DFT results

DFT-PBE gives cubic La3InB [Pm-3m, cubic] (lattice parameters set to La3InC values) a Poisson's ratio (Hill average) of 0.298, a longitudinal speed of sound in a polycrystal of 3.730 km/s, a transverse speed of sound in a polycrystal of 2.000 km/s and an elastic Debye temperature of 216.8 K.
MACE-MPA-0 (machine-learned potential) predicts that trigonal NaTi2O3 [P-3m1, trigonal] (uniaxially strained by -3.6% along [11-20]) has a volume of 10.4 Å³ per atom.